First-principles data

rock-salt MgO, Va_Mg-Li_Mg complex, charge -1, spin 1, about C2v symmetry, nucleus: Mg with 6 O at 2.03 to 2.15 Å, 2.1 Å from the atom with the most spin, mean of 2 alike | PBEsol on HSE06 geometries (remark: the isotropic part lacks core polarization) | isotropic ²⁵Mg hyperfine coupling a 1.19 MHz | axial ²⁵Mg hyperfine coupling b (A∥ = a + 2b) -0.11 MHz